Calculated properties

## Ge2SbSe3 (P21/m), 121Sb Mössbauer resonance
r2SCAN+rVV10 results
antimony isomer shift referenced to InSb: -3.74 mm/s
antimony nuclear quadrupole coupling e²Qq: 15.29 mm/s
V_zz at the Sb nucleus: -34.9 ×10²¹ V/m²
Sb quadrupolar asymmetry parameter η_Q: 0.26

## Cm2GeCl2 (P-3m1)
r2SCAN+rVV10 results
d_NN(Cm–Cl): 2.87 Å
d_NN(Cm–Ge): 2.92 Å

## BaHf4S8 (barium hafnium sulfide) (R-3m)
r2SCAN+rVV10 results
electronic DOS at the Fermi energy: 0.32 per eV per atom

## intermetallic Ba3Pt7Cu2 (R-3m)
r2SCAN results
ħω_p: 2.67 eV
Fermi-surface rms average of v_F: 3.69 ×10⁵ m/s
interconnect figure of merit ρλ: 27.7 ×10⁻¹⁶ Ω m²
lowest Drude plasma frequency: 1.74 eV
max. plasma freq.: 3.03 eV
resistivity scaling figure of merit ρλ for the best axis: 22.4 ×10⁻¹⁶ Ω m²

## K2PmScSe4 (P2/m)
r2SCAN+rVV10 results
hole effective mass along a: 0.45 m_e
hole effective mass along b: 0.50 m_e
out-of-plane hole effective mass (⊥ ab): 2.9 m_e

## SrAu2Sn2 (P4/nmm)
r2SCAN results
position of the reflectivity dip: 460 nm
reflectivity at the bottom of the spectral dip: 47 %

## Ba3MnSn2O9 (P-3m1)
r2SCAN+U results
average Bader volume of Ba: 20.8 Å^3
average Bader volume of Mn: 6.9 Å^3
average Bader volume of Sn: 9.5 Å^3
average Bader volume of O: 12.4 Å^3

## intermetallic SrHfTiIr2 (I-4m2)
r2SCAN results
absorption cross section per unit volume of a small sphere in water from 400 to 700 nm: 14 μm²/μm³
absorption cross section per unit volume of a small sphere in water from 700 to 1350 nm: 6.9 μm²/μm³

## HgTlBrF2 (P21/m)
r2SCAN+rVV10 results
ΔE_hull: 18 meV per atom
cohesive energy: 2.69 eV atom⁻¹
crystallographic density D_x: 8.03 g/cc
formation energy per atom including spin-orbit coupling: -1.378 eV atom⁻¹

## AgSbS3 (R-3)
r2SCAN+rVV10 results
modulus of rigidity: 18.5 GPa
Young's modulus: 49.1 GPa
Poisson's ratio ν: 0.32
crystallographic density D_x: 4.95 g/cc
K: 36.0 GPa
A_U: 7.5

## LiCu3TiSe4 (lithium copper titanium selenide) (P-43m)
r2SCAN results
energy separation ΔE to the next valence band: 0.00 eV

## Ti4AuGeC2 (P-6m2)
r2SCAN results
resistivity–mean free path product along the worst axis: 20.6 ×10⁻¹⁶ Ω m²

## intermetallic MgCu4ZnGa2 (P4/mmm)
r2SCAN results
Cu 3d partial density of states at the Fermi level per eV per Cu atom: 0.059
Zn 3d partial density of states at the Fermi level per eV per Zn atom: 0.007
Ga 4s partial density of states at the Fermi level per eV per Ga atom: 0.051
Ga 4p partial density of states at the Fermi level per eV per Ga atom: 0.36

## intermetallic Ca4CuGa (I422)
r2SCAN results
ħω_p: 3.53 eV
Fermi-surface rms average of v_F: 4.11 ×10⁵ m/s
interconnect figure of merit ρλ: 18.1 ×10⁻¹⁶ Ω m²
lowest Drude plasma frequency: 3.00 eV
max. plasma freq.: 4.41 eV
resistivity scaling figure of merit ρλ for the best axis: 14.8 ×10⁻¹⁶ Ω m²

## chalcopyrite Ga0.5Al0.5As
r2SCAN results
B/G ratio: 1.61
longitudinal sound velocity: 5.50 km s⁻¹
speed of sound (transverse waves): 3.21 km s⁻¹
average sound speed v_avg: 3.56 km s⁻¹
T_D: 373 K
minimal lattice thermal conductivity (k_min): 0.82 W/(m K)

## YCaSe2F (P4/nmm)
HSE06 results
calculated E_g: 0.48 eV

## intermetallic CaMg7 (P-6m2)
r2SCAN results
elastic modulus c11: 45.4 GPa
elastic modulus c12: 38.0 GPa
elastic modulus c13: 17.8 GPa
elastic modulus c33: 72.2 GPa
elastic modulus c44: 19.5 GPa

## MgTaRu2 (P4/mmm), 99Ru Mössbauer spectrum
r2SCAN results
Ru isomer shift δ (vs. Ru metal): -0.19 mm/s
ruthenium nuclear quadrupole coupling e²Qq: -0.23 mm/s
V_zz at the Ru nucleus: -2.94 ×10²¹ V/m²
Ru quadrupolar asymmetry parameter η_Q: 0.00

## intermetallic Li3Mg13 (Amm2)
r2SCAN results
ħω_p: 5.66 eV
Fermi-surface rms average of v_F: 9.00 ×10⁵ m/s
interconnect figure of merit ρλ: 14.6 ×10⁻¹⁶ Ω m²
lowest Drude plasma frequency: 5.32 eV
max. plasma freq.: 5.95 eV
resistivity scaling figure of merit ρλ for the best axis: 13.4 ×10⁻¹⁶ Ω m²

## K3NpCl6 (potassium neptunium chloride) (P21/c)
r2SCAN+rVV10 results
magnitude of the spin contribution to the neptunium magnetic moment in the presence of SOC: 3.56 μB
total spin moment (SOC included): 3.88 μB per formula unit

## RbLi2MoBr8 (rubidium lithium molybdenum bromide) (P-1)
HSE06 results
maximum absolute local magnetic moment on Mo (atomic-sphere integration): 0.98 μB
maximum absolute local magnetic moment on Br (atomic-sphere integration): 0.12 μB

## C12H14N2O3 (P-1)
r2SCAN+rVV10 results
electron effective mass for density of states calculations: 9.7 m_e
effective conduction band density of states (300 K): 7.6e+20 cm⁻³
splitting between the lowest and second-lowest conduction bands: 0.00 eV
valence-band hole effective mass: 12 m_e
hole DOS effective mass: 12 m_e
effective density of states for holes at T = 300 K: 1.1e+21 cm⁻³

## K2ScNpTe4 (potassium scandium neptunium telluride) (P2/m)
r2SCAN+rVV10 results
electron effective mass for density of states calculations: 1.2 m_e
effective conduction band density of states (300 K): 3.2e+19 cm⁻³
E(next same-spin CB) − E(lowest CB): 0.03 eV
valence-band hole effective mass: 0.67 m_e
hole DOS effective mass: 1.8 m_e
effective density of states for holes at T = 300 K: 6.1e+19 cm⁻³

## Ba2PdScO6 (barium palladium scandium oxide) (Fm-3m)
r2SCAN results
Ba 5d partial density of states at the Fermi level per eV per Ba atom: 0.078
Pd 4d partial density of states at the Fermi level per eV per Pd atom: 1.13
Sc 3d partial density of states at the Fermi level per eV per Sc atom: 0.028
O 2p partial density of states at the Fermi level per eV per O atom: 0.62